Calculated properties

| Crystal | Symmetry | System | Method | Remark | Shortest O–As bond length, q = 0 [Å] | O displacement from the ideal lattice site, charge state 0 [Å] | Shortest O–As bond length, q = -2 [Å] | O displacement from the ideal lattice site, charge state -2 [Å] |
|---|---|---|---|---|---|---|---|---|
| α-As2Te3 | C2/m | O on Te's site, on the 4i site with 3 As neighbours at a mean 2.82 Å | HSE06 | this charge state isn't settled | 1.68 | 0.82 | 1.67 | 0.64 |